Task: estimate the PBE result for CoPtSi₂ [Pmn2₁].
Answer: mass density 9.483 g/cm^3, ⟨dNN⟩ 2.341 Å, a 3.449 Å, b lattice parameter 5.299 Å, length of lattice vector c 5.945 Å and mean bond length between the Pt site and its 10 nearest neighbours 2.598 Å

Q: What does HSE06 give for Ta3NbO10 [Pm]?
A: The calculated smallest direct gap is 4.189 eV.

Q: What does PBE give for BGa₅P₆ [Cm]?
A: The hole eff. mass (directional harmonic avg.) is 0.254 mₑ.

Q: What does PBE+D3(BJ) give for vanadium(IV) selenide [P3̄m1] (remark: not the ground state)?
A: The DOS near EF (about ±0.2 eV) is 0.649 states/eV per atom, the mean magnitude of the group velocity on the Fermi surface is 3.343 10⁵ m/s, the degree of spin polarisation around EF is 0.26 %, the highest spin moment of any atom is 0.481 Bohr magnetons, the ωp (basal plane) is 3.943 eV and the ρ0λ averaged over transport directions is 15.93 10⁻¹⁶ Ω m².

Task: estimate the PBEsol result for C₃Ga₂InTl₃ [P6̄2m].
Answer: a 6.102 Å, length of lattice vector c 5.211 Å, mass density 8.928 g/cm^3 and ⟨dNN⟩ 2.386 Å

Q: What does PET-OMat-S (machine-learned potential) give for P₃Rb₂ [Fmmm]?
A: The E_form is -0.5 eV per atom.

Task: estimate the PBEsol+D3(BJ) result for Si2N2O [Cmc21] (-2.4% biaxial strain in the (001) plane, other dimensions held).
Answer: electron effective mass 0.45 mₑ

Q: What does PBEsol give for nickel sulphide [P4/nmm] (at a pressure of 2 GPa)?
A: The a is 3.655 Å, the length of lattice vector c is 4.479 Å, the mass density is 5.038 g/cm^3, the ⟨dNN⟩ is 2.186 Å and the mean bond length between the Ni site and its 8 nearest neighbours is 2.385 Å.
As measured, NiS (phase not stated) at ambient pressure has a density of 5.6 g/cm³.